DFT results

1. alpha-alumina, defect pair of carbon substituting for aluminum and nitrogen substituting for oxygen, charge +1, spin 1/2, about C1 symmetry, nucleus: O with 4 Al at 1.83 to 1.97 Å, 2.66 Å from the atom with the most spin: hybrid DFT (HSE06) (remark: this charge is never the stable one) spin-up minus spin-down p occupation in the atom's PAW sphere 0.024 electrons
2. α-quartz germanium dioxide, fluorine substituting for oxygen, charge 0, spin 1/2, about C1 symmetry, nucleus: O with 2 Ge at 1.75 Å, 3.33 Å from the atom with the most spin: hybrid DFT (HSE06) (remark: this charge is never the stable one) spin-up minus spin-down p occupation in the atom's PAW sphere 0.002 electrons
3. m-hafnium oxide, copper substituting for hafnium, charge +1, spin 1, about C1 symmetry, nucleus: O with 1 Cu at 1.84 Å and 2 Hf at 2.32 to 2.41 Å, with the most spin: hybrid DFT (HSE06) (remark: a lower, rearranged state exists; the ground state is unsure) spin-up minus spin-down p occupation in the atom's PAW sphere 0.723 electrons
4. α-quartz silica (P3₂21), carbon substituting for silicon, charge -1, spin 1/2, about C1 symmetry, nucleus: O with 1 C at 1.33 Å and 1 Si at 1.60 Å, 1.33 Å from the atom with the most spin: hybrid DFT (HSE06) (remark: this charge is never the stable one) spin-up minus spin-down p occupation in the atom's PAW sphere 0.045 electrons
5. w-aluminum nitride, nitrogen vacancy, charge -2, spin 1/2, about Cs symmetry, nucleus: N with 4 Al at 1.86 to 1.95 Å, 3.51 Å from the atom with the most spin, mean of 2 alike: hybrid DFT (HSE06) spin-up minus spin-down p occupation in the atom's PAW sphere 0.030 electrons
6. α-gallium nitride, cobalt substituting for gallium, charge 0, spin 2, about Cs symmetry, nucleus: N with 3 Ga at 1.94 to 1.95 Å and 1 Co at 1.96 Å, 1.96 Å from the atom with the most spin, mean of 3 alike: hybrid DFT (HSE06) spin-up minus spin-down p occupation in the atom's PAW sphere 0.122 electrons
7. IGZO (P2/m), defect pair of a zinc-on-gallium antisite defect and a zinc-on-gallium antisite defect, Ga and Zn ordered in rows, charge -1, spin 1/2, about Cs symmetry, nucleus: O with 1 Zn at 1.98 Å and 3 In at 2.17 Å, 2.87 Å from the atom with the most spin: hybrid DFT (HSE06) spin-up minus spin-down p occupation in the atom's PAW sphere 0.030 electrons
8. HZO (Pc), germanium substituting for hafnium, polar orthorhombic phase, Hf and Zr in alternate (001) planes, charge +1, spin 1/2, about C1 symmetry, nucleus: O with 1 Ge at 1.98 Å, 1 Hf at 2.09 Å and 1 Zr at 2.24 Å, 2.32 Å from the atom with the most spin: hybrid DFT (HSE06) spin-up minus spin-down p occupation in the atom's PAW sphere 0.223 electrons
9. β-silicon nitride, iron interstitial, charge +2, spin 2, about Ci symmetry, nucleus: N with 3 Si at 1.76 to 1.78 Å and 1 Fe at 2.38 Å, 2.38 Å from the atom with the most spin, mean of 6 alike: hybrid DFT (HSE06) spin-up minus spin-down p occupation in the atom's PAW sphere 0.023 electrons
10. bixbyite indium oxide, defect pair of a hydrogen interstitial and the oxygen self-interstitial, charge 0, spin 1/2, about C1 symmetry, nucleus: O with 4 In at 2.16 to 2.22 Å, 2.52 Å from the atom with the most spin: hybrid DFT (HSE06) (remark: this charge is never the stable one) spin-up minus spin-down p occupation in the atom's PAW sphere 0.085 electrons
11. zincite (zinc oxide), defect pair of gallium substituting for zinc and a zinc vacancy, charge +1, spin 1, about Cs symmetry, nucleus: O with 4 Zn at 1.96 to 1.98 Å, 3.02 Å from the atom with the most spin, mean of 2 alike: hybrid DFT (HSE06) spin-up minus spin-down p occupation in the atom's PAW sphere 0.027 electrons
12. monoclinic gallium oxide, defect pair of silicon substituting for gallium and a gallium vacancy, charge -1, spin 1/2, on the Ga site with 4 O at a mean 1.84 Å and the Ga site with 4 O at a mean 1.84 Å, about Cs symmetry, nucleus: O with 3 Ga at 2.01 to 2.07 Å, with the most spin: hybrid DFT (HSE06) (remark: this charge is never the stable one) spin-up minus spin-down p occupation in the atom's PAW sphere 0.693 electrons